First-principles data

Formula; System; Functional; Remark; NQCC C_Q for ²H [MHz]; Electric field gradient asymmetry parameter
amorphous Ga-Zn oxide (Ga:Zn = 5:1); "H atom (neighbours Ga at 1.55 Å (which has 3 O), Zn at 2.06 Å (4 O); nearest O at 2.30 and 2.46 Å) at interstitial H (charge -1; as H on metal; nearest metals Ga at 1.5 Å, Zn at 2.1 Å, Ga at 2.5 Å, Ga at 2.8 Å and Ga at 2.9 Å)"; HSE06 on r2SCAN geometries; "such values missed their lab check, which had only other elements; a learned potential made the glass; usually not the lowest form at this charge"; 0.088; 0.06
amorphous multicomponent oxide with In, Ga and Zn cations in a mole ratio of 3:2:1; "H atom (neighbours Zn at 1.67 Å (which has 3 O), In at 2.02 Å (5 O); nearest O at 2.49 and 2.65 Å) at an O vacancy with one H 2.4 Å away (charge -1; as H on metal; the missing O was bonded to 1 In, 1 Ga and 2 Zn; the metals nearest to the vacant site are In at 1.7 Å, In at 1.9 Å, Ga at 2.5 Å, In at 2.5 Å and In at 3.4 Å)"; r2SCAN; "such values missed their lab check, which had only other elements; a learned potential made the glass; it may ionize in a larger cell; metals trap two of the electrons, and in HSE06 such forms are almost never as stable as charge +1"; 0.052; 0.30
a-Ga-Zn-O (cation ratio Ga:Zn = 2:1); "H atom (neighbours Ga at 1.56 Å (which has 3 O), Ga at 2.04 Å (4 O); nearest O at 2.35 and 2.44 Å) at interstitial H (charge -1; as H on metal; nearest metals Ga at 1.6 Å, Ga at 2.0 Å, Ga at 2.5 Å, Ga at 3.1 Å and Zn at 3.4 Å)"; HSE06 on r2SCAN geometries; "such values missed their lab check, which had only other elements; a learned potential made the glass; usually not the lowest form at this charge"; 0.089; 0.09
a-InGaZnO₄; "H atom (neighbours Ga at 1.56 Å (which has 3 O); nearest O at 2.62 and 2.65 Å) at an O vacancy holding one H (charge -1; as H on metal; the missing O was bonded to 1 In, 2 Ga and 1 Zn; nearest metals Ga at 1.5 Å, Zn at 1.7 Å, In at 2.4 Å, Ga at 2.5 Å and Ga at 2.9 Å)"; r2SCAN; "such values missed their lab check, which had only other elements; a learned potential made the glass; it may ionize in a larger cell; metals trap two of the electrons, and in HSE06 such forms are almost never as stable as charge +1"; 0.076; 0.04
a-In-Ga-O (cation ratio In:Ga = 1:5); "H atom (neighbours Ga at 1.74 Å (which has 4 O), In at 1.99 Å (5 O); nearest O at 2.48 and 2.48 Å) at an O vacancy holding two H (charge 0; as two H on metals; the missing O was bonded to 1 In and 2 Ga; nearest metals Ga at 2.0 Å, In at 2.0 Å, Ga at 2.4 Å, Ga at 3.0 Å and Ga at 3.2 Å)"; r2SCAN; "such values missed their lab check, which had only other elements; a learned potential made the glass"; 0.039; 0.84
a-In-Zn-O (cation ratio In:Zn = 1:2); "H atom (neighbours Zn at 1.66 Å (which has 3 O), Zn at 1.82 Å (3 O), Zn at 2.21 Å (3 O); nearest O at 2.81 and 2.91 Å) at an O vacancy holding one H (charge +1; as H on metal; the missing O was bonded to 4 Zn; nearest metals Zn at 1.8 Å, Zn at 1.8 Å, Zn at 2.0 Å, Zn at 2.4 Å and Zn at 3.1 Å)"; HSE06 on r2SCAN geometries; "such values missed their lab check, which had only other elements; a learned potential made the glass"; 0.055; 0.42
a-In-Ga-O (cation ratio In:Ga = 2:1); "H atom (neighbours Ga at 1.86 Å (which has 4 O), In at 1.89 Å (6 O); nearest O at 2.55 and 2.62 Å) at an O vacancy holding one H (charge -1; as H on metal; the missing O was bonded to 2 In and 1 Ga; nearest metals Ga at 1.9 Å, In at 2.1 Å, In at 2.3 Å, In at 3.2 Å and Ga at 3.3 Å)"; HSE06 on r2SCAN geometries; "such values missed their lab check, which had only other elements; a learned potential made the glass; metals trap two of the electrons, and in HSE06 such forms are almost never as stable as charge +1"; 0.062; 0.20
a-Ga-Zn-O (cation ratio Ga:Zn = 1:1); "H atom (neighbours Zn at 1.62 Å (which has 3 O), Ga at 1.70 Å (3 O); nearest O at 2.49 and 2.58 Å; H at 2.08 Å) at an O vacancy holding two H (charge 0; as two H on metals; the missing O was bonded to 2 Ga and 1 Zn; nearest metals Ga at 1.7 Å, Ga at 2.0 Å, Zn at 2.4 Å, Zn at 3.0 Å and Zn at 3.3 Å)"; r2SCAN; "such values missed their lab check, which had only other elements; a learned potential made the glass"; 0.087; 0.21
a-Ga-Zn-O (cation ratio Ga:Zn = 1:5); "H atom (of a hydroxyl; nearest O at 0.968 and 2.56 Å; its O has Zn at 2.01 Å (which has 4 O), Zn at 2.06 Å (4 O), Zn at 2.10 Å (4 O)) at interstitial H (charge +1; as a hydroxyl; nearest metals Zn at 2.6 Å, Zn at 2.6 Å, Zn at 2.7 Å, Zn at 3.1 Å and Ga at 3.4 Å)"; r2SCAN; "such values missed their lab check, which had only other elements; a learned potential made the glass; includes a lasting rearrangement of the glass"; 0.292; 0.01
amorphous multicomponent oxide with In, Ga and Zn cations in a mole ratio of 1:2:1; "H atom (neighbours Zn at 1.64 Å (which has 3 O), Ga at 1.86 Å (4 O); nearest O at 2.41 and 2.54 Å) at interstitial H (charge -1; as H on metal; nearest metals Zn at 1.6 Å, Ga at 1.9 Å, Ga at 3.0 Å, Ga at 3.1 Å and Ga at 3.2 Å)"; LAK on r2SCAN geometries; "such values missed their lab check, which had only other elements; a learned potential made the glass; usually not the lowest form at this charge"; 0.063; 0.32
a-In-Ga-O (cation ratio In:Ga = 1:2); "H atom (of a hydroxyl; nearest O at 0.971 and 2.10 Å; its O has Ga at 2.03 Å (which has 5 O), Ga at 2.03 Å (5 O), In at 2.15 Å (6 O); H at 2.13 Å) at an O vacancy holding two H (charge +2; as one H on metal and a hydroxyl; the missing O was bonded to 2 In and 1 Ga; nearest metals Ga at 1.9 Å, In at 2.7 Å, Ga at 3.0 Å, Ga at 3.2 Å and In at 3.4 Å)"; HSE06 on r2SCAN geometries; "such values missed their lab check, which had only other elements; a learned potential made the glass"; 0.278; 0.07